Simulation summary

Crystal  System  Method  Remark  Result
an isolated pair of neutral S and Kr atoms  lowest electronic state found, relative to the separate atoms  scalar-relativistic MP2  not checked against measurements  V(r = 2.6 Å) 0.580 eV; V(r = 2.8 Å) 0.281 eV; V(r = 3 Å) 0.125 eV; V(r = 3.25 Å) 0.033 eV
F + Y system (two neutral atoms in free space)  pair energy minus the sum of the isolated-atom energies, lowest state found  scalar-relativistic r²SCAN  not checked against measurements  V(r = 0.15 Å) 11526.1 eV; V(r = 0.2 Å) 6773.9 eV; V(r = 0.25 Å) 4277.5 eV; V(r = 0.3 Å) 2805.9 eV; V(r = 0.35 Å) 1908.8 eV; V(r = 0.4 Å) 1345.7 eV
an isolated pair of neutral Sr and Nb atoms  lowest electronic state found, relative to the separate atoms  scalar-relativistic LDA  not checked against measurements  V(r = 1.3 Å) 54.27 eV; V(r = 1.4 Å) 35.19 eV; V(r = 1.5 Å) 22.42 eV; V(r = 1.6 Å) 13.97 eV; V(r = 1.8 Å) 4.807 eV; V(r = 2 Å) 1.120 eV
P + Zn system (two neutral atoms in free space)  pair energy minus the sum of the isolated-atom energies, lowest state found  scalar-relativistic LDA  not checked against measurements  V(r = 0.2 Å) 8546.9 eV; V(r = 0.25 Å) 5345.5 eV; V(r = 0.3 Å) 3485.4 eV; V(r = 0.35 Å) 2341.2 eV; V(r = 0.4 Å) 1626.7 eV; V(r = 0.45 Å) 1171.3 eV
Al + I system (two neutral atoms in free space)  pair energy minus the sum of the isolated-atom energies, lowest state found  scalar-relativistic MP2  not checked against measurements  V(r = 2.2 Å) -3.401 eV
Cl + Cs system (two neutral atoms in free space)  pair energy minus the sum of the isolated-atom energies, lowest state found  scalar-relativistic CCSD(T)  not checked against measurements  V(r = 0.4 Å) 3020.3 eV; V(r = 0.45 Å) 2203.1 eV; V(r = 0.5 Å) 1657.7 eV; V(r = 0.6 Å) 973.4 eV; V(r = 0.7 Å) 591.1 eV; V(r = 0.8 Å) 384.2 eV
Rb + In system (two neutral atoms in free space)  pair energy minus the sum of the isolated-atom energies, lowest state found  scalar-relativistic LDA  not checked against measurements  V(r = 0.7 Å) 909.5 eV; V(r = 0.8 Å) 552.5 eV; V(r = 0.9 Å) 338.8 eV; V(r = 1 Å) 214.4 eV; V(r = 1.1 Å) 140.4 eV; V(r = 1.2 Å) 94.33 eV
an isolated pair of neutral Pd and Au atoms  lowest electronic state found, relative to the separate atoms  scalar-relativistic CCSD(T)  not checked against measurements  V(r = 1 Å) 281.4 eV; V(r = 1.1 Å) 180.1 eV; V(r = 1.2 Å) 116.5 eV; V(r = 1.3 Å) 76.00 eV; V(r = 1.4 Å) 48.73 eV; V(r = 1.5 Å) 31.01 eV
O + Pb system (two neutral atoms in free space)  pair energy minus the sum of the isolated-atom energies, lowest state found  scalar-relativistic Hartree-Fock  not checked against measurements; lacks spin-orbit coupling, which matters here  V(r = 0.9 Å) 130.1 eV; V(r = 1 Å) 82.73 eV; V(r = 1.1 Å) 52.25 eV; V(r = 1.2 Å) 31.66 eV; V(r = 1.3 Å) 18.11 eV; V(r = 1.4 Å) 9.569 eV
an isolated pair of neutral Ti and Sb atoms  lowest electronic state found, relative to the separate atoms  scalar-relativistic r²SCAN  not checked against measurements  V(r = 0.25 Å) 11417.1 eV; V(r = 0.3 Å) 7372.9 eV; V(r = 0.35 Å) 4969.6 eV; V(r = 0.4 Å) 3485.1 eV; V(r = 0.45 Å) 2529.1 eV; V(r = 0.5 Å) 1884.4 eV
Mn + Ru system (two neutral atoms in free space)  pair energy minus the sum of the isolated-atom energies, lowest state found  scalar-relativistic ωB97M-V  not checked against measurements  V(r = 0.25 Å) 11166.0 eV; V(r = 0.3 Å) 7236.5 eV; V(r = 0.35 Å) 4844.1 eV; V(r = 0.4 Å) 3377.1 eV; V(r = 0.45 Å) 2415.3 eV; V(r = 0.5 Å) 1770.4 eV
Be + B system (two neutral atoms in free space)  pair energy minus the sum of the isolated-atom energies, lowest state found  scalar-relativistic r²SCAN  not checked against measurements  V(r = 0.25 Å) 383.4 eV; V(r = 0.3 Å) 261.0 eV; V(r = 0.35 Å) 183.0 eV; V(r = 0.4 Å) 132.0 eV; V(r = 0.45 Å) 97.95 eV; V(r = 0.5 Å) 74.69 eV
an isolated pair of neutral In and Au atoms  lowest electronic state found, relative to the separate atoms  scalar-relativistic PBE0  not checked against measurements  V(r = 1.5 Å) 36.07 eV; V(r = 1.6 Å) 22.28 eV; V(r = 1.8 Å) 7.285 eV; V(r = 2 Å) 0.876 eV; V(r = 2.2 Å) -1.750 eV; V(r = 2.4 Å) -2.700 eV
Ge + Sr system (two neutral atoms in free space)  pair energy minus the sum of the isolated-atom energies, lowest state found  scalar-relativistic r²SCAN  not checked against measurements  V(r = 1.3 Å) 44.21 eV; V(r = 1.4 Å) 29.67 eV; V(r = 1.5 Å) 19.93 eV; V(r = 1.6 Å) 13.39 eV; V(r = 1.8 Å) 5.936 eV; V(r = 2 Å) 2.482 eV
K + Zn system (two neutral atoms in free space)  pair energy minus the sum of the isolated-atom energies, lowest state found  scalar-relativistic MP2  not checked against measurements  V(r = 1.1 Å) 57.82 eV; V(r = 1.2 Å) 39.16 eV; V(r = 1.3 Å) 26.93 eV; V(r = 1.4 Å) 18.95 eV; V(r = 1.5 Å) 13.70 eV; V(r = 1.6 Å) 10.18 eV
Rb + Xe system (two neutral atoms in free space)  pair energy minus the sum of the isolated-atom energies, lowest state found  scalar-relativistic PBE0  not checked against measurements  V(r = 1.3 Å) 95.46 eV; V(r = 1.4 Å) 69.90 eV; V(r = 1.5 Å) 51.93 eV; V(r = 1.6 Å) 38.57 eV; V(r = 1.8 Å) 21.48 eV; V(r = 2 Å) 11.97 eV
Ni + Te system (two neutral atoms in free space)  pair energy minus the sum of the isolated-atom energies, lowest state found  scalar-relativistic Hartree-Fock  not checked against measurements  V(r = 0.3 Å) 8993.8 eV; V(r = 0.35 Å) 6052.2 eV; V(r = 0.4 Å) 4242.4 eV; V(r = 0.45 Å) 3037.2 eV; V(r = 0.5 Å) 2163.6 eV; V(r = 0.6 Å) 1161.3 eV
Si + Ar system (two neutral atoms in free space)  pair energy minus the sum of the isolated-atom energies, lowest state found  scalar-relativistic MP2  not checked against measurements  V(r = 0.15 Å) 9125.8 eV; V(r = 0.2 Å) 5266.4 eV; V(r = 0.25 Å) 3311.7 eV; V(r = 0.3 Å) 2248.4 eV; V(r = 0.35 Å) 1632.0 eV; V(r = 0.4 Å) 1193.4 eV
Be + Xe system (two neutral atoms in free space)  pair energy minus the sum of the isolated-atom energies, lowest state found  scalar-relativistic CCSD(T)  not checked against measurements  V(r = 2.8 Å) 0.429 eV; V(r = 3 Å) 0.259 eV; V(r = 3.25 Å) 0.126 eV; V(r = 3.5 Å) 0.052 eV; V(r = 3.75 Å) 0.013 eV
an isolated pair of neutral Br and Ag atoms  lowest electronic state found, relative to the separate atoms  scalar-relativistic MP2  not checked against measurements  V(r = 0.45 Å) 3369.2 eV; V(r = 0.5 Å) 2406.3 eV; V(r = 0.6 Å) 1333.6 eV; V(r = 0.7 Å) 799.0 eV; V(r = 0.8 Å) 490.9 eV; V(r = 0.9 Å) 299.3 eV
an isolated pair of neutral B and Sc atoms  lowest electronic state found, relative to the separate atoms  scalar-relativistic ωB97M-V  not checked against measurements  V(r = 0.8 Å) 60.15 eV; V(r = 0.9 Å) 34.57 eV; V(r = 1 Å) 20.04 eV; V(r = 1.1 Å) 11.89 eV; V(r = 1.2 Å) 7.243 eV; V(r = 1.3 Å) 4.423 eV
P + Ge system (two neutral atoms in free space)  pair energy minus the sum of the isolated-atom energies, lowest state found  scalar-relativistic Hartree-Fock  not checked against measurements  V(r = 1.8 Å) 0.554 eV; V(r = 2 Å) -0.879 eV
Ar + Tc system (two neutral atoms in free space)  pair energy minus the sum of the isolated-atom energies, lowest state found  scalar-relativistic LDA  not checked against measurements  V(r = 1.2 Å) 48.47 eV; V(r = 1.3 Å) 31.95 eV; V(r = 1.4 Å) 20.98 eV; V(r = 1.5 Å) 13.71 eV; V(r = 1.6 Å) 8.900 eV; V(r = 1.8 Å) 3.599 eV
O + Y system (two neutral atoms in free space)  pair energy minus the sum of the isolated-atom energies, lowest state found  scalar-relativistic ωB97M-V  not checked against measurements  V(r = 0.15 Å) 10306.2 eV; V(r = 0.2 Å) 6038.7 eV; V(r = 0.25 Å) 3857.6 eV; V(r = 0.3 Å) 2541.2 eV; V(r = 0.35 Å) 1730.8 eV; V(r = 0.4 Å) 1218.3 eV